Computed values

PET-OMat-S (machine-learned potential) run on NiCu5 [P-3m1, No. 164] finished: volume = 11.6 Å^3/atom
BEEF-vdW run on Mo3WRh8 [Cm] finished: density of electronic states g(E) within roughly 0.4 eV on either side of the Fermi level = 0.795 states/eV per atom
PBEsol run on PbF3, film, in (001) orientation,, around 9 angstroms thick, outermost fluorine swapped out for chlorine finished: E_vac − E_CBM = 5.61 eV
PBEsol run on Rb2KAt3 [P-3m1, No. 164] finished: bulk modulus K = 10 GPa
r2SCAN run on IrPt3Sb8 [R-3, No. 148], (0001) face, film 3.7 angstroms in thickness finished: average nearest-neighbor distance = 2.773 Å, separation of the film's two opposite outermost atomic planes = 1.851 Å, smallest interatomic separation = 2.752 Å
HSEsol+SOC run on W5Mo4, film, in (100) orientation,, around 9 angstroms thick, outermost tungsten swapped out for cobalt finished: calculated bandgap = 0.00 eV
HSEsol run on Pd6Pt2ZnCd3 [I4mm] finished: volume = 15.3 Å^3/atom
r2SCAN run on Ba3Nb2O7 [I4/mmm, No. 139], Sb(Nb), substitution level 1/4 finished: density of electronic states g(E) within roughly 0.4 eV on either side of the Fermi level = 0.284 states/eV per atom
HISS run on IrCo [P-3m1, No. 164], (10-11) face, film 8.8 angstroms in thickness finished: calculated bandgap = 0.00 eV
PBEsol run on Mg2ZnSSe2 [Cmc21, No. 36], (100) face, film 6.2 angstroms in thickness finished: E_vac − E_CBM = 3.25 eV
HSE06 run on Ru4Ag2CuNi5 [Cm, No. 8] finished: net magnetization = 1.01 μB per atom
PBEsol0 run on BaAl2S2Se2 [Cccm, No. 66], V(Se) (q = 0), simulation box of 42 atoms finished: calculated widest band gap in the vicinity of the Fermi level = 3.751 eV, calculated HOMO-LUMO gap = 3.751 eV